When the sodium terbium selenide NaTbSe2 [R-3m] (biaxial ε_∥ = -3%, (11-20) plane) is calculated with PBEsol, the net magnetization is 1.50 μB per atom.

We ran PET-MAD-S 1.6 (machine-learned potential) on Pb5 S2 Se2 Te1 [C2/m] and found that its cell volume per atom is 29.5 Å³/atom.

When NbIr2Co intermetallic [Amm2] is calculated with HSE06, the theoretical band gap is 0.00 eV.

Experimentally, TiO2 (anatase, I41/amd) has a hole mass of 0.8 m_e (298 K). When pyrite TiO2 is calculated with vdW-DF, the directionally averaged hole effective mass (harmonic mean) is 0.783 mₑ.

We ran r2SCAN-L on ScHfAu4 intermetallic [C2/m] and found that its near-Fermi-level density of states (DOS, window half-width ≈ 0.2 eV) is 0.227 states/eV per atom.

We ran PBEsol on the magnesium cadmium zinc sulfide Mg4CdZnS6 [P2/m] and found that its directionally averaged hole effective mass (harmonic mean) is 0.743 mₑ, its Voigt–Reuss–Hill shear modulus is 47.58 GPa, its E_Hill is 119.6 GPa, its Poisson's ratio from the Hill-averaged bulk and shear moduli is 0.256 and its polycrystalline longitudinal sound velocity is 6.280 km/s.

We ran HSE06 on Pb3CGe2 [P-4m2] and found that its near-Fermi-level density of states (DOS, window half-width ≈ 0.4 eV) is 0.174 states/eV per atom.

We ran HSE06+D3(BJ) on H1 I2 Nd1 [R3m] (fixed LaHI2 cell) and found that its theoretical band gap is 2.65 eV.

When Cr1 Cs1 S7 Sb2 [C2] (++− spin pattern) is calculated with PBEsol, the average distance from each atom to its closest neighbor is 2.467 angstrom.

When CoRh6Pd intermetallic [P4/mmm] is calculated with HISS, the net magnetization is 0.50 μB per atom.

When the palladium copper germanide Pd4Cu3Ge [I4/mmm] is calculated with r2SCAN, the near-Fermi-level density of states (DOS, window half-width ≈ 0.2 eV) is 0.307 states/eV per atom.

We ran PBEsol on the scandium iridium chromium oxide Sc2IrCrO8 [Cmmm] and found that its cell volume per atom is 11.0 Å³/atom.

When antifluorite Li2Te [Fm-3m] is calculated with MACE-MPA-0 (machine-learned potential), the Voigt–Reuss–Hill shear modulus is 20.81 GPa, the E_Hill is 49.04 GPa, the single-crystal elastic constant C11 is 47.13 GPa, the single-crystal elastic constant C12 is 14.54 GPa, the single-crystal elastic constant C44 is 24.51 GPa and the Poisson's ratio from the Hill-averaged bulk and shear moduli is 0.178.

When the barium calcium yttrium oxide BaCaY2O8 [Cm] is calculated with MACE-MPA-0 (machine-learned potential), the enthalpy of formation is -2.51 eV per atom.

When the zinc phosphide ZnP2 [R3m] is calculated with r2SCAN+rVV10, the near-Fermi-level density of states (DOS, window half-width ≈ 0.2 eV) is 0.301 states/eV per atom and the ⟨v_F⟩ is 9.867 10⁵ m/s.

We ran HSE12s on La2 O5 Si1 [C2/c] (biaxial ε_∥ = -3%, (001) plane) and found that its average electron effective mass is 0.71 mₑ.

We ran r2SCAN on Mn5Fe intermetallic [Amm2] (remark: doubtful: the average over energy may be far from the value at the Fermi level itself, and can even change the other way) and found that its near-Fermi-level density of states (DOS, window half-width ≈ 0.2 eV) is 1.194 states/eV per atom.

When Au3TaS3Te [R3m] is calculated with PBEsol, the lowest zone-center optical phonon frequency (negative if imaginary) is 31.03 cm^-1.

We ran PBEsol on KBiSn2O6 [R3] and found that its median energy of optical excitations is 6.552 eV.

We ran LDA on the hafnium iron zinc germanide HfFe4Zn2Ge [P4/mmm] and found that its near-Fermi-level density of states (DOS, window half-width ≈ 0.2 eV) is 1.038 states/eV per atom, its DOS spin polarization near E_F is -42.91 % and its maximum spin magnetic moment on a single atom is 1.270 μ_B.

We ran OFR2 on Bi1 O9 Sc1 Sn2 Sr2 [Cmmm] and found that its average electron effective mass is 0.56 mₑ.

We ran HSE06 on Mn1 Pd1 S3 Se1 [Cm] (fixed MnNiSeS3 cell) and found that its maximum spin magnetic moment on a single atom is 3.368 μ_B.

In the lab, La2O3 (C-form, Ia-3) shows an optical gap of 5.6 eV (film, onset of strong absorption, UV absorption edge). When hexagonal La2O3 [P-3m1] is calculated with QSGW, the theoretical lowest direct band-gap energy E_dir is 6.517 eV.

We ran rev-vdW-DF2 on O2 S1 [Aea2] ([100] axis strained by +1.6%, remaining dimensions unchanged) and found that its median energy of optical excitations is 8.492 eV, its elastic strain energy is -0.124 meV/atom and its axial stress under uniaxial loading (tensile positive) is 0.271 GPa.

When IrMn3Ag2 [Pm] (-2% biaxial strain in the (001) plane) is calculated with PBEsol, the net magnetization is 0.55 μB per atom.

We ran N12 on the palladium nickel copper antimonide PdNiCuSb [Pmmm] and found that its cell volume per atom is 14.2 Å³/atom.

We ran BEEF-vdW on RuIrNi3Al5 intermetallic [P-1] (67% unlike-species pairs, P-1 ordering) (remark: doubtful: it includes the strain energy of another functional's geometry) and found that its energy per atom referenced to the Cm atomic arrangement is 1.274 meV/atom.

When the titanium zirconium bismuth phosphide Ti3ZrBi2P2 [P3m1] (27% unlike-species pairs, P3m1 ordering) is calculated with HSE06, the theoretical band gap is 0.00 eV.

When C2 Mg1 Ni1 O6 [R-3] is calculated with r2SCAN, the Voigt–Reuss–Hill shear modulus is 75.85 GPa, the E_Hill is 191.2 GPa, the single-crystal elastic constant C11 is 294.1 GPa, the single-crystal elastic constant C12 is 92.60 GPa, the single-crystal elastic constant C13 is 75.03 GPa and the single-crystal elastic constant C33 is 170.8 GPa.

When Cu1 F2 H4 O2 [C2/m] is calculated with HSE06, the net magnetization is 0.11 μB per atom.

When the scandium nickel carbide ScNiC2 [P4/nmm] is calculated with rev-vdW-DF2, the cell volume per atom is 10.2 Å³/atom.

When MgAg2SnS4 [I222] is calculated with PBEsol, the enthalpy of formation is -0.50 eV per atom.